Computed values

compound; space group; system; method; remark; result
α-Al2O3; R-3c; As on Al's site, net spin 1 μB at charge -1 and 0 μB at charge -2; HISS; -; "configuration coordinate displacement ΔQ for the -1/-2 transition 2.89 amu^½ Å; largest single-atom relaxation between charge states -1 and -2 0.35 angstrom"
monoclinic zirconia; -; Pd at the Zr position (PdZr), net spin moment: 0 μB for charge -2, 1 μB for charge -3; DD-r²SCAN; -; "configuration coordinate displacement ΔQ for the -2/-3 transition 2.05 amu^½ Å; largest single-atom relaxation between charge states -2 and -3 0.20 angstrom"
4H-SiC; P63mc; Si on C's site next to interstitial F, on the hexagonal site of C, net spin 1 μB at charge 0 and 0 μB at charge -1; hybrid DFT (HSE06); one charge is never the lowest (negative U); "configuration coordinate displacement ΔQ for the 0/-1 transition 1.50 amu^½ Å; largest single-atom relaxation between charge states 0 and -1 0.22 angstrom"
IGZO (InGaZnO4); P2/m, #10; Al-F pair (Al(Ga)–F(i)), ordered-cation model, N↑ − N↓ equivalent to 2 μB at q = +1 and 1 μB at q = 0; HISS; the same atoms are lower as another defect; "configuration coordinate displacement ΔQ for the +1/0 transition 3.41 amu^½ Å; largest single-atom relaxation between charge states +1 and 0 0.25 angstrom"
m-hafnium oxide; -; Si-Si pair (SiHf–SiHf), net spin moment: 1 μB for charge -1, 0 μB for charge -2; HISS; one charge is never the lowest (negative U); "configuration coordinate displacement ΔQ for the -1/-2 transition 2.24 amu^½ Å; largest single-atom relaxation between charge states -1 and -2 0.19 angstrom"
alpha-quartz silica; P3221, #154; S-Zr pair (SO–ZrSi), N↑ − N↓ equivalent to 1 μB at q = +3 and 0 μB at q = +2, higher-lying local minimum at q = +3; DFT (r2SCAN); "it has rearranged away from the named sites; an unsure charge correction; one charge would lose its carrier to a band"; "configuration coordinate displacement ΔQ for the +3/+2 transition 3.31 amu^½ Å; largest single-atom relaxation between charge states +3 and +2 0.37 angstrom"
zinc blende SiGe; -; P-vacancy pair (PGe–VGe), alloy with ordered site occupancy, spin-only moment 0 μ_B at charge state +1, 1 μ_B at charge state 0, higher-energy metastable configuration at charge state 0; DD-r²SCAN; the same atoms are lower as another defect; "configuration coordinate displacement ΔQ for the +1/0 transition 4.00 amu^½ Å; largest single-atom relaxation between charge states +1 and 0 0.28 angstrom"
CaF2; Fm-3m; Na on Ca's site, net spin 1 μB at charge 0 and 0 μB at charge -1; HISS; -; "configuration coordinate displacement ΔQ for the 0/-1 transition 4.29 amu^½ Å; largest single-atom relaxation between charge states 0 and -1 0.47 angstrom"
diamond cubic Si; Fd-3m; In on Si's site next to Pt on Si's site, net spin 1 μB at charge 0 and 0 μB at charge -1; DFT (r2SCAN); -; "configuration coordinate displacement ΔQ for the 0/-1 transition 2.71 amu^½ Å; largest single-atom relaxation between charge states 0 and -1 0.14 angstrom"
cubic yttrium oxide; Ia-3, #206; Bi at the Y position (BiY), Y site with O coordination number 6 and average bond distance 2.28 Å, supercell moment 1 μB for charge -1, 0 μB for charge -2, metastable atomic arrangement for charge -1; DD-r²SCAN; one charge is never the lowest (negative U); "configuration coordinate displacement ΔQ for the -1/-2 transition 4.14 amu^½ Å; largest single-atom relaxation between charge states -1 and -2 0.25 angstrom"
HZO (HfZrO4); Pc, #7; Sc-vacancy pair (ScHf–VO), at an O site coordinated by 2 Hf and 2 Zr (mean distance 2.19 Å), magnetic moment 0 μB in charge state -1 and 1 μB in charge state -2; hybrid DFT (HSE06); the pair isn't bound at some charges; "configuration coordinate displacement ΔQ for the -1/-2 transition 1.97 amu^½ Å; largest single-atom relaxation between charge states -1 and -2 0.12 angstrom"
wurtzite GaN; P63mc; Ca on Ga's site next to P on N's site, net spin 1 μB at charge +2 and 0 μB at charge +1, in a metastable form at charge +1; DFT (r2SCAN); "it has rearranged away from the named sites; one charge is never the lowest (negative U)"; "configuration coordinate displacement ΔQ for the +2/+1 transition 2.54 amu^½ Å; largest single-atom relaxation between charge states +2 and +1 0.17 angstrom"
wurtzite beryllium oxide; P63mc, #186; F at the O position (FO), net spin moment: 0 μB for charge +1, 1 μB for charge 0; DFT (r2SCAN); one charge is never the lowest (negative U); "configuration coordinate displacement ΔQ for the +1/0 transition 2.69 amu^½ Å; largest single-atom relaxation between charge states +1 and 0 0.51 angstrom"
β-gallium oxide; C2/m, #12; C-vacancy pair (CO–VO), on O bonded to 4 Ga at 2.01 Å on average and O bonded to 3 Ga at 1.87 Å on average, magnetization 1 μB per cell at charge -1 and 0 μB per cell at charge -2, not the lowest-energy form at charge -1; HISS; one charge is never the lowest (negative U); "configuration coordinate displacement ΔQ for the -1/-2 transition 2.48 amu^½ Å; largest single-atom relaxation between charge states -1 and -2 0.17 angstrom"
sinoite (disilicon dinitride oxide); -; Sc at the Si position (ScSi), net spin moment: 2 μB for charge +1, 1 μB for charge 0; DD-r²SCAN; -; "configuration coordinate displacement ΔQ for the +1/0 transition 1.29 amu^½ Å; largest single-atom relaxation between charge states +1 and 0 0.13 angstrom"
cubic gallium arsenide; -; N interstitial (N(i)), net spin moment: 1 μB for charge 0, 0 μB for charge -1; hybrid DFT (HSE06); -; "configuration coordinate displacement ΔQ for the 0/-1 transition 5.63 amu^½ Å; largest single-atom relaxation between charge states 0 and -1 0.56 angstrom"